{"compound": "Cu3AsS4", "space_group": "Pmn21", "system": "Fe substituting for Cu (site 1 of 2), 1 in 12", "method": "GGA-PBEsol", "substitution energy [eV]": 0.26}